Simulation summary

[DFT (r2SCAN)] zinc metagermanate ilmenite: closest Ge–O contact distance = 1.87 Å, closest Zn–O contact distance = 1.99 Å
[DFT (r2SCAN)] YIrGe2 in Immm, (001) facet, outermost layer half a plane of Y, subsurface 2 Ge: outward relaxation of surface Y atoms relative to the slab center = -0.42 Å
[DFT (r2SCAN)] N-niobia in C2/m, (20-1) facet, outermost layer O (out of NbO), subsurface Nb (out of NbO2), 2 O (out of NbO2), Nb (out of NbO) and 2 O: position of filled surface states above the valence band edge = 0.19 eV, directionally averaged tensile surface stress = 3.4 N/m
[r²SCAN with HSE06 band edges] Cu4CdZnSn2S8 in P-42m, substitutional Tb impurity at the Cd site (Tb_Cd), in the growth regime where the defect forms most readily: E_form at the VBM (q = +1) = 0.57 eV, E_form at the VBM (q = 0) = 1.69 eV, E_form at the VBM (q = -1) = 2.90 eV
[r²SCAN with HSE06 band edges] InAl2P3 in Cc, P-on-In antisite defect (P_In) (remark: further charges may be stable): unpaired electron number in the q = +2 state = 0.00, unpaired electron number in the q = +1 state = 1, unpaired electron number in the q = 0 state = 0.00
[DFT (r2SCAN)] bixbyite scandium(III) oxide, vacancy–vacancy defect pair (V_O–V_Sc): metastable donor level (+1/0) above Ev = 0.28 eV, metastable acceptor level (0/-1) above Ev = 0.65 eV
[hybrid DFT (HSE06)] wurtzite aluminium nitride, Ga–Zr defect pair (Ga_Al–Zr_Al) (remark: shallow levels aren't counted): maximum stable charge = 1 e, minimum stable charge = -1 e
[r²SCAN+rVV10 with HSE06 band edges] C5H5AgClN3O3 in P21212, N monovacancy (V_N), 4c lattice site at (0.07, 0.65, 0.17) in reduced coordinates: ZPL energy for hole capture by the -1 charge state = 2.61 eV, dFC (hole capture, initial charge state -1) = 0.60 eV, mean energy of the phonons coupled to hole capture by a centre of charge -1 = 116 meV, ΔEb (classical, nonradiative hole capture, q = -1) = 1.68 eV, peak emission energy Eem for hole capture at charge -1 (if radiative) = 2.01 eV, full width at half maximum of the emission band at 300 K for hole capture at charge -1 = 0.63 eV
[hybrid DFT (HSE06)] BiSc(BO3)2 in R-3, B monovacancy (V_B): double donor level (+2/+1) above Ev = 0.85 eV, double donor level (+2/+1) below Ec = 4.28 eV, transition level (+1/-3) above Ev = 1.65 eV, transition level (+1/-3) below Ec = 3.48 eV
[r²SCAN+rVV10 with HSE06 band edges] SrIn2S4 in Fddd, In on Sr's site, site 16f at 0.12 0.37 0.12: unpaired electron number in the q = +1 state = 0.00, unpaired electron number in the q = 0 state = 1, unpaired electron number in the q = -1 state = 0.00
[r²SCAN+rVV10] rock salt yttrium monobismuthide, (110) facet, outermost layer half a plane of YBi, subsurface YBi: outward relaxation of surface Y atoms relative to the slab center = -0.31 Å, outward relaxation of surface Bi atoms relative to the slab center = 0.09 Å
[DFT (r2SCAN)] ScZrIn2 in P4/mmm, (100) facet, outermost layer 2 In, subsurface ScZr: work function = 4.16 eV
[DFT (r2SCAN)] Zr2TiAl in Fm-3m, (100) facet, outermost layer 2 Zr, subsurface TiAl: work function = 3.83 eV
[r²SCAN+rVV10] Cs2NaAlP2 in Ibam: theoretical Eg = 1.76 eV
[r²SCAN+U] monoclinic iron orthoniobate in P2/c, (001) facet, outermost layer 2 O, subsurface FeNb: outward relaxation of surface O atoms relative to the slab center = -0.06 Å
[DFT (r2SCAN)] Ba6Ga5O in R-3c, (10-11) surface, ending in Ga over Ga, Ba, Ba, Ga and Ba: work function = 2.80 eV
[DFT (r2SCAN)] Zr8ON2 in C2/m, neutral N vacancy, N-rich: unrelaxed defect formation energy = 4.61 eV, change in net magnetic moment = 0.0 μ_B
[DFT (r2SCAN)] Li2AuGe in F-43m, (100) facet, outermost layer half a plane of LiAu, subsurface LiGe: surface formation energy = 0.98 J/m2
[hybrid DFT (HSE06)] Sr2ZnPdO5 in Cmc21, Zn monovacancy (V_Zn): double acceptor level (-1/-2) above Ev = 1.75 eV, double acceptor level (-1/-2) below Ec = 0.17 eV
[r²SCAN with HSE06 band edges] ceria (CeO2) in Fm-3m, interstitial Mg, in the growth that favours it most (remark: further charges may be stable): E_form at the VBM (q = +2) = -2.60 eV
[r²SCAN with HSE06 band edges] BeAl2SiN4 in I-42m, substitutional O impurity at the N site (O_N): donor level (+1/0) above Ev = 4.62 eV, donor level (+1/0) below Ec = 0.07 eV
[DFT (r2SCAN)] γ-tungstic oxide, self-localized hole: energy gain of the trapped state over the delocalized state = 0.34 eV, energy level above the valence band maximum = 1.02 eV, lattice distortion energy = 0.68 eV
[hybrid DFT (HSE06)] cobalt(II) chromate (CoCrO4) in Cmcm, (112) facet, outermost layer O, subsurface O, from the bulk band edges: E_vac − E_VBM = 8.14 eV
[r²SCAN+rVV10] RhSF in P3m1: monolayer strain on release from the crystal = 0.0 %, basal spacing of the crystal = 4.82 Å, minimum interlayer atom–atom distance = 3.08 Å
[r²SCAN+rVV10] ZnSnAs1.25P0.75 in I-42d, randomly mixed alloy: heat of mixing = 3.6 meV atom⁻¹, alloy interaction parameter = 0.031 eV per shared site, theoretical density = 5.22 g/cc, relative volume of mixing ΔV_mix/V_Vegard = -0.1 %
[DFT (r2SCAN)] LaAl3(BO3)4 in R32, neutral B monovacancy (V_B), 9e site (0.44, 0, 0.5), under B-rich conditions: formation energy E_f = 9.31 eV
[DFT (r2SCAN)] β-copper(II) pyrovanadate in C2/c, (11-1) facet, outermost layer CuO3, subsurface CuO: surface formation energy = 0.56 J/m2
[r²SCAN+U] Li2FeBr4 in Cmmm, (201) facet, outermost layer Br, subsurface Li2FeBr2: magnetization integrated within the sphere around each topmost Fe atom = 3.62 μ_B
[RPA+ on r²SCAN's orbitals] zinc blende gallium(III) arsenide, Ga-vacancy-assisted migration of Ga-site Ge, q=-2 (remark: r2SCAN's gap at that k-point is only 0.18 eV in one structure, and the RPA is unsure at small gaps; r2SCAN's own value at that k-point differs by 0.34 eV from that with the cell's usual sampling, so the defect's levels disperse or its state differs; this method missed its lab check): Em (3D) = 2.38 eV
[DFT (r2SCAN)] Bi6MgO8(SO4)2 in C2, (100) facet, outermost layer O, subsurface O: surface formation energy = 0.48 J/m2
[r²SCAN+rVV10 with HSE06 band edges] C12H10MgO5S in C2/c, H monovacancy (V_H), Wyckoff site 8f, x = 0.19, y = 0.31, z = 0.2, chemical potentials fixed by the decomposition phases: E_form at the VBM (q = +1) = 2.86 eV, E_form at the VBM (q = 0) = 2.32 eV, E_form at the VBM (q = -1) = 5.28 eV
[PBE0] β-gallia in C2/m, Hf–Sn defect pair (Hf_Ga–Sn_Ga): pair binding energy (energy cost of separating the pair) for Hf_Ga^{+1} + Sn_Ga^{+1} ⇌ (Hf_Ga-Sn_Ga)^{+2} = -0.43 eV